Relaxed structures from a DFT study of these cases:
- a Ge dangling bond (backed by three O) with added F near the interface of GeO2 on Ge(111)
- a Ge dangling bond (backed by three O) near the interface of GeO2 on Ge(111)

They can include metastable forms and reference structures, such as a clean host or a free molecule. Learned potentials proposed many of the starting structures, and made any amorphous part.

A periodic cell (FGe119H4O64, net moment 1 μB), relaxed in r2SCAN:
188
Lattice="12.0419 0 0 -2.007 10.4286 0 0.332 0.7601 27.855" pbc="T T T"
Ge 4.264 0.229 0.779
Ge 6.226 3.69 0.816
Ge 4.151 7.239 0.849
Ge 2.13 3.633 0.943
Ge 11.962 0.318 0.951
Ge 0.029 7.163 0.971
Ge 8.191 0.259 1.15
Ge 10.142 3.775 1.087
Ge 8.225 7.287 1.172
Ge 0.08 9.572 1.456
Ge 4.197 2.536 1.639
Ge 2.142 6.034 1.586
Ge 6.148 6.044 1.596
Ge 0.102 2.591 1.818
Ge 8.154 2.594 1.846
Ge 4.145 9.483 1.789
Ge 10.152 6.039 1.973
Ge 8.137 9.538 2.025
Ge 0.111 9.547 4.03
Ge 4.16 2.546 4.122
Ge 2.122 6.035 4.08
Ge 6.138 6.029 4.099
Ge 0.123 2.573 4.25
Ge 4.138 9.513 4.228
Ge 8.133 2.597 4.28
Ge 10.147 6.033 4.377
Ge 8.149 9.527 4.412
Ge 4.126 4.874 4.941
Ge 2.144 1.395 4.99
Ge 6.133 1.403 5.046
Ge 2.092 8.352 4.955
Ge 10.15 1.444 5.098
Ge 0.161 4.884 5.058
Ge 8.092 4.906 5.101
Ge 6.116 8.308 5.06
Ge 10.2 8.378 5.088
Ge 4.112 4.869 7.408
Ge 2.099 8.346 7.443
Ge 2.127 1.395 7.469
Ge 6.13 1.413 7.493
Ge 10.14 1.44 7.524
Ge 0.144 4.873 7.499
Ge 8.09 4.903 7.548
Ge 6.11 8.324 7.507
Ge 10.161 8.365 7.546
Ge 4.132 0.237 8.285
Ge 8.14 0.229 8.288
Ge 0.1 0.263 8.325
Ge 2.149 3.709 8.325
Ge 6.075 3.726 8.336
Ge 10.136 3.766 8.302
Ge 0.121 7.175 8.328
Ge 4.094 7.159 8.296
Ge 8.119 7.213 8.385
Ge 10.116 3.777 10.737
Ge 2.14 10.665 10.733
Ge 6.138 10.663 10.73
Ge 2.154 3.721 10.8
Ge 6.048 3.721 10.796
Ge 4.098 7.141 10.761
Ge 0.105 7.161 10.77
Ge 10.115 10.701 10.775
Ge 8.087 7.205 10.865
Ge 0.09 2.621 11.527
Ge 8.099 2.573 11.468
Ge 0.113 9.507 11.452
Ge 4.147 9.465 11.519
Ge 4.106 2.491 11.734
Ge 2.105 6.033 11.69
Ge 6.064 6.005 11.727
Ge 10.122 6.064 11.652
Ge 8.116 9.536 11.685
Ge 0.098 9.48 13.843
Ge 8.093 2.602 13.869
Ge 4.188 9.435 13.946
Ge 0.076 2.651 13.95
Ge 10.093 6.033 14.113
Ge 6.034 5.925 14.24
Ge 2.047 6.078 14.18
Ge 8.11 9.542 14.179
Ge 4.084 2.413 14.262
Ge 10.092 1.53 14.718
Ge 1.915 1.28 14.762
Ge 6.258 1.275 14.788
Ge 8.114 4.814 14.85
Ge 10.194 8.388 14.794
Ge 2.12 8.495 14.784
Ge 0.042 4.892 14.952
Ge 6.137 8.269 14.959
Ge 3.93 4.728 15.051
O 6.912 0.771 16.369
O 1.167 1.07 16.376
O 9.935 2.169 16.373
H 8.254 4.646 16.356
O 10.57 8.588 16.529
O 2.202 9.121 16.473
O 3.469 4.256 16.7
O 6.303 8.227 16.742
O 1.054 6.882 17.271
O 3.85 7.054 17.35
Ge 0.167 5.37 17.369
Ge -1.342 10.12 17.358
O 6.142 5.498 17.664
Ge 2.362 7.91 17.744
Ge 5.515 7.126 17.869
O 9.074 10.457 17.916
Ge 10.17 1.527 17.976
O 10.661 5.836 18.023
Ge 6.969 1.217 18.051
O 6.181 2.777 18.14
Ge 2.827 3.917 18.277
O 1.143 4.348 18.408
O 2.977 2.205 18.497
O -0.107 9.967 18.578
O 8.597 1.232 18.667
O 11.125 2.728 18.807
Ge 6.737 4.294 18.804
O 8.474 4.316 18.794
O 4.132 10.381 18.89
Ge 9.497 5.658 19.305
O 8.471 7.084 19.316
O 2.339 8.379 19.408
Ge 2.393 0.929 19.548
O 3.662 4.849 19.491
O 5.722 7.623 19.517
Ge 3.059 9.808 20.14
Ge 7.273 7.842 20.34
O 7.548 9.553 20.332
O 0.995 1.309 20.492
Ge 11.72 2.459 20.456
O 6.202 4.39 20.466
O 1.787 10.947 20.486
O 10.124 5.322 20.855
Ge 4.529 4.586 20.98
O 10.26 1.823 21.173
O 0.334 3.821 21.273
O 3.943 9.46 21.575
Ge 7.778 10.652 21.664
O 0.822 6.409 21.823
O 3.926 3.229 21.896
Ge -0.498 5.258 21.903
O 7.165 7.133 21.936
O 4.491 6.011 21.96
F 10.893 7.868 22.102
O 9.174 10.042 22.515
O 6.306 10.726 22.582
O 0.529 9.7 22.657
Ge 0.529 7.892 22.79
Ge 5.795 6.667 22.921
Ge 3.664 8.921 23.232
H 10.99 5.027 23.287
O 2.289 7.906 23.357
O 2.039 1.892 23.527
Ge 3.373 3.007 23.54
H 6.474 11.027 23.487
O 5.087 8.011 23.756
Ge 0.073 10.636 24.033
O 6.321 5.422 24.083
O 2.839 4.536 24.215
Ge 9.151 9.783 24.21
O 3.826 10.293 24.34
O -0.176 7.56 24.401
O 8.64 8.15 24.495
O 4.656 2.436 24.607
O -1.376 10.23 24.896
O 7.983 10.897 24.918
Ge 4.761 0.819 25.313
O 1.184 10.5 25.397
O 10.005 3.13 25.724
Ge 2.949 5.113 25.846
Ge 6.17 5.484 25.825
Ge 0.465 6.831 25.797
O -0.068 5.152 25.903
O 9.252 5.794 25.855
O 2.188 6.671 26.041
Ge 8.507 7.354 26.015
Ge 10.163 1.491 26.31
O 4.541 5.52 26.417
O 6.822 7.018 26.371
Ge 10.407 4.644 26.516
O 6.874 4.263 26.898
O 5.278 0.977 26.977
O 11.704 1.358 27.145
O 2.371 3.978 27.054
O -0.141 7.776 27.133
O 8.759 1.02 27.246
H 4.465 8.169 27.191
O 8.978 8.41 27.318

A periodic cell (FGe119H4O64, net moment 1 μB), relaxed in r2SCAN:
188
Lattice="12.0419 0 0 -2.007 10.4286 0 0.332 0.7601 27.855" pbc="T T T"
Ge 4.239 0.24 0.768
Ge 6.176 3.719 0.809
Ge 2.088 3.676 0.909
Ge -0.036 7.154 0.912
Ge 4.105 7.268 0.857
Ge 11.914 0.347 0.967
Ge 10.144 3.796 1.055
Ge 8.138 0.279 1.167
Ge 8.173 7.309 1.214
Ge 0.04 9.573 1.397
Ge 4.15 2.555 1.61
Ge 2.091 6.063 1.578
Ge 6.095 6.064 1.612
Ge 0.087 2.615 1.829
Ge 8.133 2.629 1.811
Ge 4.103 9.5 1.816
Ge 10.112 6.049 1.973
Ge 8.092 9.564 2.048
Ge 0.078 9.542 3.996
Ge 4.121 2.553 4.099
Ge 2.084 6.046 4.072
Ge 6.101 6.034 4.109
Ge 4.105 9.519 4.245
Ge 0.099 2.583 4.256
Ge 8.11 2.61 4.253
Ge 10.116 6.035 4.376
Ge 8.117 9.536 4.431
Ge 4.087 4.876 4.935
Ge 2.118 1.389 4.976
Ge 6.106 1.418 5.027
Ge 2.055 8.357 4.955
Ge 10.119 1.456 5.098
Ge 0.132 4.893 5.06
Ge 8.062 4.908 5.098
Ge 6.085 8.312 5.072
Ge 10.176 8.381 5.084
Ge 4.087 4.862 7.404
Ge 2.076 8.337 7.442
Ge 2.114 1.384 7.458
Ge 6.114 1.412 7.477
Ge 10.12 1.435 7.525
Ge 0.126 4.867 7.499
Ge 8.072 4.893 7.543
Ge 6.088 8.314 7.517
Ge 10.148 8.358 7.545
Ge 4.122 0.229 8.276
Ge 12.129 0.258 8.318
Ge 2.128 3.697 8.323
Ge 6.055 3.719 8.328
Ge 10.121 3.759 8.303
Ge 4.069 7.147 8.305
Ge 0.106 7.164 8.337
Ge 6.112 10.65 8.288
Ge 8.105 7.202 8.378
Ge 10.113 3.755 10.736
Ge 2.143 10.645 10.725
Ge 6.129 10.639 10.732
Ge 2.142 3.7 10.801
Ge 6.037 3.701 10.784
Ge 0.105 7.136 10.779
Ge 4.081 7.117 10.775
Ge 10.118 10.687 10.767
Ge 8.085 7.181 10.856
Ge 0.117 9.487 11.438
Ge 0.084 2.601 11.544
Ge 8.09 2.555 11.453
Ge 4.14 9.439 11.538
Ge 4.097 2.47 11.722
Ge 2.095 5.998 11.724
Ge 6.062 5.984 11.717
Ge 10.118 6.038 11.65
Ge 8.124 9.512 11.661
Ge 8.088 2.571 13.85
Ge 0.118 9.449 13.827
Ge 0.07 2.625 13.976
Ge 4.19 9.396 13.973
Ge 10.086 5.998 14.11
Ge 8.138 9.506 14.146
Ge 4.081 2.387 14.245
Ge 6.032 5.897 14.224
Ge 2.028 6.021 14.232
Ge 10.081 1.481 14.686
Ge 1.922 1.245 14.754
Ge 6.255 1.251 14.774
Ge 8.106 4.78 14.843
Ge 10.222 8.35 14.778
Ge 2.117 8.438 14.804
Ge 6.179 8.243 14.935
Ge 0.003 4.858 15.018
Ge 3.957 4.693 15.059
H 8.255 4.607 16.349
O 6.916 0.767 16.356
O 1.25 1.013 16.396
O 9.885 2.063 16.356
O -1.345 8.51 16.5
O 2.128 8.995 16.514
O 6.491 8.213 16.699
O 3.763 4.238 16.763
O 4.048 7.112 17.257
Ge -1.278 10.044 17.342
O 1.351 6.573 17.361
Ge 0.234 5.228 17.472
O 6.334 5.54 17.762
Ge 2.503 7.797 17.754
O 9.096 10.317 17.808
Ge 10.185 1.374 17.927
Ge 5.684 7.163 17.86
Ge 7.012 1.219 18.033
O 6.374 2.839 18.117
Ge 2.957 3.786 18.236
O 1.225 3.972 18.209
O 10.904 5.802 18.378
O 3.233 2.087 18.497
O -0.114 9.928 18.624
O 8.632 1.097 18.664
O 11.14 2.575 18.738
O 4.073 10.436 18.826
Ge 6.89 4.314 18.892
O 8.625 4.338 19.052
O 8.545 7.115 19.338
O 2.539 8.266 19.412
Ge 2.491 0.877 19.544
O 3.613 4.791 19.51
Ge 9.607 5.728 19.541
O 5.821 7.756 19.486
Ge 3.131 9.759 20.122
Ge 11.802 2.465 20.363
Ge 7.354 7.894 20.357
O 7.731 9.585 20.379
O 1.169 1.456 20.499
O 6.211 4.34 20.502
O 1.801 10.794 20.545
O 0.201 4.02 20.959
Ge 4.53 4.547 20.975
F 0.172 7.958 21.059
O 10.054 5.732 21.203
O 10.44 1.832 21.259
O 4.096 9.532 21.535
Ge 7.923 10.666 21.728
O 3.94 3.202 21.917
O 4.506 6.015 21.897
O 7.18 7.149 21.933
Ge 11.363 4.997 22.154
O 9.27 9.993 22.621
O 6.423 10.765 22.597
O 0.379 9.757 22.735
O 0.473 6.115 22.783
Ge 0.624 7.934 22.75
Ge 5.79 6.664 22.887
O 2.368 7.929 23.107
H 10.724 4.15 23.229
Ge 3.734 8.973 23.165
H 6.575 11.026 23.517
O 2.044 1.921 23.644
Ge 3.396 3.001 23.571
O 5.1 8.017 23.728
O 6.274 5.442 24.086
O 2.905 4.564 24.181
Ge 0.04 10.649 24.155
Ge 9.172 9.826 24.335
O 3.816 10.287 24.333
O -0.203 7.972 24.406
O 4.691 2.431 24.627
O 8.716 8.165 24.563
O 7.922 10.897 24.962
O -1.43 10.421 25.065
Ge 4.776 0.819 25.334
O 1.202 10.507 25.48
O -0.256 5.226 25.612
Ge 0.314 6.895 25.637
O 9.89 3.154 25.728
Ge 2.854 5.203 25.786
Ge 6.064 5.552 25.823
O 2.046 6.743 25.859
O 9.083 5.784 25.984
Ge 8.425 7.384 26.07
Ge 10.072 1.528 26.336
O 6.72 7.094 26.35
O 4.427 5.641 26.402
Ge 10.359 4.677 26.476
O 6.733 4.306 26.884
O 5.319 0.967 26.991
O 2.227 4.105 27.01
O -0.293 7.613 27.123
O 11.595 1.478 27.202
H 4.421 8.216 27.202
O 8.675 1.018 27.259
O 8.884 8.461 27.357

A periodic cell (FGe119H4O64, charge -1), relaxed in r2SCAN:
188
Lattice="12.0419 0 0 -2.007 10.4286 0 0.332 0.7601 27.855" pbc="T T T"
Ge 4.211 0.216 0.788
Ge 6.201 3.706 0.808
Ge 2.106 3.639 0.934
Ge 4.121 7.245 0.866
Ge 11.918 0.328 1
Ge -0.001 7.168 0.956
Ge 10.102 3.773 1.124
Ge 8.137 0.271 1.22
Ge 8.186 7.294 1.185
Ge 0.029 9.571 1.475
Ge 4.168 2.538 1.621
Ge 2.103 6.039 1.588
Ge 6.11 6.051 1.61
Ge 0.077 2.605 1.838
Ge 4.089 9.486 1.813
Ge 8.101 2.61 1.883
Ge 10.116 6.052 1.97
Ge 8.088 9.541 2.053
Ge 4.143 2.545 4.118
Ge 2.098 6.034 4.089
Ge 6.118 6.03 4.115
Ge 0.085 9.542 4.053
Ge 0.106 2.578 4.274
Ge 8.109 2.604 4.314
Ge 4.107 9.512 4.253
Ge 10.134 6.037 4.381
Ge 8.124 9.523 4.441
Ge 4.099 4.872 4.941
Ge 2.125 1.397 4.998
Ge 2.062 8.348 4.973
Ge 6.103 1.405 5.062
Ge 10.124 1.446 5.114
Ge 0.136 4.89 5.075
Ge 8.072 4.916 5.113
Ge 6.084 8.309 5.076
Ge 10.172 8.378 5.108
Ge 4.1 4.864 7.414
Ge 2.125 1.391 7.481
Ge 6.118 1.409 7.511
Ge 10.128 1.432 7.545
Ge 0.135 4.87 7.519
Ge 2.087 8.339 7.463
Ge 6.096 8.317 7.525
Ge 8.084 4.902 7.56
Ge 10.153 8.358 7.568
Ge 4.122 0.229 8.304
Ge 0.092 0.262 8.331
Ge 2.135 3.705 8.337
Ge 6.06 3.726 8.34
Ge 10.123 3.763 8.315
Ge 4.078 7.15 8.309
Ge 6.113 10.65 8.305
Ge 0.109 7.171 8.351
Ge 8.105 7.209 8.396
Ge 2.153 3.709 10.817
Ge 6.049 3.718 10.802
Ge 10.119 3.765 10.751
Ge 4.101 7.128 10.778
Ge 0.113 7.151 10.795
Ge 6.131 10.644 10.753
Ge 2.15 10.65 10.757
Ge 10.128 10.694 10.78
Ge 8.09 7.195 10.875
Ge 0.086 2.611 11.541
Ge 8.088 2.563 11.457
Ge 0.114 9.501 11.464
Ge 4.138 9.44 11.559
Ge 4.102 2.485 11.734
Ge 2.107 6.018 11.71
Ge 6.064 6.001 11.739
Ge 10.119 6.057 11.659
Ge 8.126 9.53 11.669
Ge 8.098 2.584 13.856
Ge 0.121 9.462 13.858
Ge 0.086 2.633 13.972
Ge 4.198 9.396 14.004
Ge 10.094 6.031 14.124
Ge 2.069 6.041 14.21
Ge 8.137 9.531 14.155
Ge 4.095 2.404 14.262
Ge 6.05 5.933 14.258
Ge 10.086 1.51 14.69
Ge 1.927 1.269 14.765
Ge 6.252 1.259 14.76
Ge 8.111 4.798 14.834
Ge 2.108 8.448 14.823
Ge 10.204 8.389 14.803
Ge 0.034 4.89 14.954
Ge 6.189 8.276 14.984
Ge 3.977 4.714 15.054
O 6.892 0.707 16.339
H 8.275 4.612 16.335
O 1.254 1.055 16.415
O 9.905 2.124 16.355
O 10.631 8.575 16.54
O 2.014 8.947 16.549
O 6.595 8.275 16.723
O 3.732 4.284 16.759
O 4.154 7.36 17.343
Ge 0.294 5.218 17.39
Ge -1.312 10.112 17.371
O 1.556 6.431 17.507
O 6.176 5.581 17.652
Ge 2.541 7.821 17.802
O 6.257 2.851 17.948
O 9.093 10.445 17.904
Ge 6.961 1.256 17.988
Ge 10.144 1.486 17.955
Ge 5.808 7.283 17.965
O 1.188 3.887 18.143
Ge 2.928 3.817 18.22
O 10.943 5.829 18.244
O 3.261 2.131 18.542
O 8.571 1.198 18.646
Ge 6.809 4.335 18.694
O 8.552 4.266 18.673
O -0.143 9.982 18.655
O 11.041 2.727 18.785
O 4.005 10.525 18.849
O 8.373 6.95 19.022
Ge 9.511 5.648 19.225
O 3.528 4.826 19.522
O 2.441 8.348 19.456
Ge 2.45 0.947 19.555
O 6.021 7.77 19.595
Ge 3.081 9.835 20.135
O 6.207 4.303 20.346
Ge 11.755 2.582 20.387
Ge 7.724 7.933 20.41
O 7.521 9.71 20.395
O 1.102 1.531 20.474
O 1.717 10.819 20.608
Ge 4.563 4.551 20.896
O 9.892 5.307 20.88
F 9.403 8.059 21.012
O 0.307 4.076 21.051
O 10.384 1.979 21.28
O 0.299 6.793 21.618
O 4.046 9.609 21.553
Ge 7.846 10.79 21.695
Ge 11.361 5.326 21.817
O 4.003 3.192 21.864
O 4.532 5.957 21.909
O 7.27 7.04 21.905
O 0.143 9.567 22.597
O 9.23 10.246 22.636
O 6.387 10.911 22.648
Ge 5.881 6.62 22.811
Ge 0.71 7.932 22.857
O 2.42 7.966 23.188
Ge 3.848 8.981 23.167
H 11.033 5.027 23.257
O 2.063 1.858 23.43
H 8.585 0.799 23.54
Ge 3.41 2.971 23.482
O 5.179 7.976 23.669
O 6.314 5.388 24.047
Ge -0.013 10.629 23.977
O 2.828 4.473 24.18
O -0.147 7.456 24.319
Ge 9.121 9.868 24.299
O 3.925 10.252 24.381
O 8.716 8.192 24.501
O 4.642 2.368 24.588
O -1.388 10.31 24.984
O 7.903 10.877 25.045
O 1.241 10.322 25.167
Ge 4.762 0.749 25.273
O 9.936 3.144 25.744
Ge 2.942 5.081 25.805
Ge 6.162 5.496 25.781
O 9.244 5.833 25.847
Ge 0.428 6.784 25.799
O -0.126 5.129 25.928
O 2.163 6.643 25.908
Ge 8.479 7.386 26.008
O 6.787 7.051 26.304
Ge 10.082 1.526 26.393
O 4.525 5.516 26.366
Ge 10.335 4.65 26.556
O 6.87 4.303 26.886
O 5.169 0.891 26.959
O 2.342 3.988 27.034
O -0.13 7.809 27.084
O 11.632 1.408 27.202
H 4.435 8.173 27.207
O 8.663 1.087 27.308
O 8.934 8.428 27.326

A periodic cell (FGe119H4O64, charge -1), relaxed in r2SCAN:
188
Lattice="12.0419 0 0 -2.007 10.4286 0 0.332 0.7601 27.855" pbc="T T T"
Ge 4.241 0.216 0.775
Ge 6.218 3.683 0.828
Ge 2.119 3.612 0.949
Ge 4.135 7.221 0.859
Ge 11.952 0.307 0.967
Ge 0.016 7.155 0.972
Ge 10.119 3.762 1.121
Ge 8.179 0.235 1.152
Ge 8.207 7.281 1.193
Ge 0.059 9.563 1.468
Ge 4.182 2.525 1.64
Ge 2.119 6.018 1.585
Ge 6.128 6.037 1.608
Ge 0.084 2.582 1.829
Ge 4.121 9.474 1.781
Ge 8.127 2.572 1.856
Ge 10.133 6.037 1.978
Ge 8.119 9.534 2.039
Ge 0.101 9.542 4.045
Ge 4.154 2.539 4.129
Ge 2.109 6.027 4.085
Ge 6.128 6.024 4.111
Ge 4.127 9.509 4.228
Ge 0.115 2.57 4.264
Ge 8.122 2.586 4.292
Ge 10.143 6.03 4.386
Ge 8.14 9.523 4.427
Ge 4.109 4.87 4.942
Ge 2.131 1.395 4.997
Ge 2.079 8.348 4.956
Ge 6.117 1.397 5.055
Ge 10.135 1.443 5.108
Ge 0.147 4.883 5.069
Ge 8.081 4.902 5.099
Ge 6.1 8.309 5.061
Ge 10.185 8.377 5.097
Ge 4.104 4.871 7.413
Ge 2.093 8.35 7.448
Ge 2.123 1.399 7.479
Ge 6.124 1.413 7.504
Ge 10.133 1.443 7.537
Ge 0.139 4.877 7.514
Ge 8.086 4.905 7.549
Ge 6.104 8.328 7.511
Ge 10.156 8.368 7.556
Ge 4.121 0.241 8.293
Ge 8.128 0.232 8.296
Ge 12.132 0.269 8.33
Ge 2.138 3.715 8.337
Ge 6.064 3.732 8.333
Ge 10.125 3.773 8.309
Ge 0.112 7.183 8.336
Ge 4.083 7.163 8.294
Ge 8.108 7.218 8.386
Ge 10.115 3.79 10.746
Ge 2.138 10.676 10.744
Ge 6.135 10.67 10.742
Ge 2.149 3.73 10.817
Ge 6.049 3.732 10.795
Ge 0.104 7.176 10.781
Ge 4.096 7.154 10.761
Ge 10.115 10.711 10.78
Ge 8.087 7.217 10.87
Ge 0.077 2.632 11.531
Ge 8.089 2.585 11.46
Ge 0.105 9.524 11.46
Ge 4.135 9.474 11.522
Ge 4.101 2.508 11.734
Ge 2.099 6.05 11.69
Ge 6.056 6.02 11.718
Ge 10.115 6.083 11.657
Ge 8.111 9.55 11.687
Ge 8.095 2.617 13.862
Ge 0.098 9.503 13.855
Ge 0.075 2.658 13.958
Ge 4.183 9.451 13.955
Ge 10.097 6.061 14.125
Ge 6.037 5.951 14.233
Ge 2.055 6.097 14.183
Ge 8.116 9.564 14.187
Ge 4.09 2.434 14.267
Ge 10.078 1.554 14.727
Ge 1.918 1.312 14.761
Ge 6.251 1.296 14.772
Ge 8.105 4.837 14.828
Ge 10.191 8.422 14.813
Ge 2.107 8.515 14.792
Ge 0.043 4.91 14.934
Ge 6.134 8.298 14.943
Ge 3.935 4.752 15.037
H 8.243 4.66 16.332
O 6.916 0.766 16.351
O 1.22 1.125 16.403
O 9.905 2.194 16.384
O 10.595 8.646 16.545
O 2.148 9.129 16.492
O 3.513 4.314 16.712
O 6.328 8.264 16.731
O 1.084 6.847 17.344
Ge 0.182 5.34 17.352
O 3.868 7.133 17.372
Ge -1.327 10.181 17.372
O 6.105 5.533 17.62
Ge 2.354 7.933 17.768
Ge 5.537 7.178 17.863
O 9.086 10.521 17.916
Ge 6.961 1.236 18.023
Ge 10.156 1.575 17.996
O 10.675 5.81 17.999
O 6.136 2.781 18.078
Ge 2.851 3.939 18.268
O 1.146 4.268 18.36
O 3.095 2.243 18.541
O 8.426 4.273 18.623
O -0.117 10.037 18.62
O 8.579 1.218 18.671
Ge 6.699 4.302 18.72
O 11.062 2.808 18.821
O 4.08 10.432 18.873
Ge 9.496 5.526 19.25
O 8.533 6.999 19.288
O 2.336 8.412 19.436
O 3.619 4.921 19.501
O 5.803 7.645 19.515
Ge 2.385 1.011 19.572
Ge 3.031 9.865 20.138
Ge 7.38 7.801 20.314
O 7.711 9.502 20.316
O 6.194 4.409 20.396
O 0.987 1.477 20.46
Ge 11.704 2.654 20.479
O 1.741 10.958 20.557
O 10.096 4.894 20.713
Ge 4.536 4.624 20.95
O 10.323 1.822 21.193
O 0.324 3.984 21.33
O 3.973 9.544 21.554
Ge 7.921 10.627 21.631
O 0.86 6.437 21.838
O 3.961 3.249 21.861
Ge 11.347 5.454 21.91
O 7.268 7.054 21.893
F 10.514 7.098 21.918
O 4.545 6.021 21.981
O 0.36 9.451 22.54
O 9.294 10.008 22.527
O 6.436 10.625 22.548
Ge 5.903 6.643 22.893
Ge 0.874 7.794 22.895
Ge 3.902 9.016 23.221
H 10.961 4.987 23.298
O 2.116 1.743 23.35
H 6.565 11.024 23.42
Ge 3.362 2.954 23.472
O 2.534 7.984 23.46
O 5.292 8.06 23.698
Ge 0.104 10.511 23.909
O 6.386 5.402 24.071
O 2.749 4.425 24.204
Ge 9.198 9.785 24.229
O 4.017 10.368 24.347
O -0.066 7.495 24.365
O 8.665 8.159 24.516
O 4.636 2.409 24.569
O -1.298 10.194 24.885
O 8.039 10.92 24.902
O 1.316 10.325 25.169
Ge 4.81 0.797 25.26
O 9.951 3.12 25.76
Ge 2.934 5.025 25.825
Ge 6.186 5.46 25.811
Ge 0.454 6.77 25.829
O 9.239 5.804 25.87
O -0.107 5.114 25.952
O 2.179 6.587 26.023
Ge 8.485 7.36 26.03
Ge 10.159 1.48 26.328
O 4.536 5.465 26.333
O 6.796 7.014 26.353
Ge 10.354 4.63 26.557
O 5.211 0.952 26.948
O 6.881 4.257 26.904
O 11.705 1.344 27.148
O 2.377 3.917 27.061
O -0.132 7.788 27.112
O 8.759 0.966 27.242
H 4.446 8.137 27.198
O 8.949 8.415 27.332
